| compound | symmetry | case | functional | Tr(κL)/3 at 300 K from DFT (r2SCAN) and the Boltzmann transport equation [W m⁻¹ K⁻¹] | lattice thermal conductivity along the least conductive direction at 300 K (r2SCAN) [W m⁻¹ K⁻¹] | lattice thermal conductivity anisotropy κ_max/κ_min at 300 K (r2SCAN) | mean relative phonon linewidth at 300 K (r2SCAN) [%] | relative coherence contribution to the lattice thermal conductivity at 300 K (BTE, r2SCAN) [%] |
|---|---|---|---|---|---|---|---|---|
| SnBeB₂O₅ | P2₁/c, No. 14 | temperature: 300 | Boltzmann equation in r²SCAN | 3.89 | 2.72 | 2.3 | 1.7 | 11 |